Calculated properties

| Crystal | Functional | d_min(C–Al), adsorbate C to surface Al [Å] | d_min(C–Cu), adsorbate C to surface Cu [Å] | Longest C-H bond length in the adsorbate [Å] | Intramolecular C–C bond length of the adsorbed species [Å] |
|---|---|---|---|---|---|
| CH₃CH₂CH on the (101) face of Al/Cu-terminated θ-CuAl₂ | rev-vdW-DF2 | 2.04 | 2.08 | 1.12 | 1.53 |